{"compound": "Mg3Pt2Ga4 intermetallic", "space_group": "C2/m, #12", "method": "BEEF-vdW", "atomic volume [Å3/atom]": 17.5}
{"compound": "Co2Ag3Cu3 intermetallic", "space_group": "Amm2, #38", "method": "MACE-MPA-0 (machine-learned potential)", "atomic volume [Å3/atom]": 14.1}